Simulation summary

Crystal	Symmetry	Functional	Wavelength (dip in reflectance) [nm]	Reflectance (dip in reflectance) [%]
monoclinic Y6Bi5Sb	No. 12	r2SCAN+rVV10	400	40
YRuPdGe2	I-4m2	r²SCAN	430	38
hexagonal Ca3NiIn3Sn2	No. 189	r²SCAN	420	50
monoclinic La4PNSe2	No. 10	r2SCAN+rVV10	670	9
cubic Ca2AgIn	No. 225	r²SCAN	580	29
tetragonal La2ScIr4Sb3	No. 115	r²SCAN	720	41
hexagonal YMgPd2As2	No. 194	r²SCAN	510	34
orthorhombic Ca5ScZn6	No. 65	r²SCAN	580	48
tetragonal Y2TaRu5B2	No. 127	r²SCAN	690	42
tetragonal CaAgGa6	No. 123	r²SCAN	510	60
cubic Pd3CrS4	No. 215	r²SCAN	580	32
hexagonal Zr6MnAu2	No. 189	r²SCAN	500	47
cubic Y2Pd6Si	No. 225	r²SCAN	690	44
tetragonal ErCuAs2	No. 129	r²SCAN	470	37
Ca4ScAg5	P4/mmm	r²SCAN	740	60
cubic NbMoCr4	No. 216	r²SCAN	400	56